Crystal	System	Method	Remark	Result
gas-phase reaction TaCl4(NHMe) → TaHCl4 + HN=CH2	-	transition-state theory on ωB97M(2)//PBE0-D3(BJ)	not checked against measurements; the saddle lies below the separated products	log10(k∞/s⁻¹) at 200 °C -7.9; log10(k∞/s⁻¹) at 300 °C -4.3; log10(k∞/s⁻¹) at 400 °C -1.8
CH₃CHCF₃⁻ + H dissociation channel of electron attachment to an isolated CF₃CH₂CH₃ molecule	parent molecule: 1,1,1-trifluoropropane	CCSD(T)//ωB97X-D3(BJ)	not checked against measurements	thermodynamic energy threshold E_thr at 0 K 3.19 eV